When HgInAsSe [R3m] is calculated with DFT (PBEsol), the lattice parameter along the a axis is 4.321 Å, the length of lattice vector c is 21.23 Å, the mass per unit volume is 6.810 g/cm^3, the mean nearest-neighbour (NN) spacing is 2.604 Å, the shortest bond length from Se to its first coordination sphere is 2.632 Å and the maximum distance from Se to its first-shell neighbors is 2.704 Å.